First-principles data

DFT-PBEsol run on Y4C3 [I-43d] finished: electron band mass = 0.12 m0
MEAM (force field) run on Mn5Fe [P-62m], +1.12% shear strain between [11-20] and [1-100] finished: total energy per atom referenced to zero strain = 0.188 meV/atom, τ = 0.440 GPa
DFT-r2SCAN run on BaCdSn [Cmcm] finished: DOS near EF (about ±0.4 eV) = 0.276 states/eV per atom, ω_max(Γ) of the simulation cell = 152.1 cm-1
DFT-PBEsol run on Ti2Ag2InGa [P-6m2] finished: room-temperature resistivity = 42.7 micro-ohm cm
DFT-r2SCAN run on Al4N3P [P-43m] finished: lattice parameter a = 4.654 Å, mass per unit volume = 2.980 g/cm^3, avg. NN distance rNN = 1.992 Å
DFT-r2SCAN run on Ba2N2F [C2/c] finished: lowest zone-center optical phonon frequency (negative if imaginary) = 66.40 cm-1
DFT (LDA) run on Sr2ScBiO6 [I4/m] finished: calculated energy band gap = 2.10 eV
DFT-HSE06 run on CaMgAl2 [Fm-3m] finished: calculated energy band gap = 0.00 eV
DFT-HSE06 run on TiTa2NbC4 [Pmm2] finished: DOS near EF (about ±0.2 eV) = 0.275 states/eV per atom
mBJ run on PdPtTe2O6 [P-1] finished: electron band mass = 0.94 m0
DFT-HSE06 run on K3MgCuBiO6 [C2] finished: calculated energy band gap = 2.88 eV
SCAN run on In4NPAs2 [P-4m2] finished: atomic volume = 23.9 Å³/atom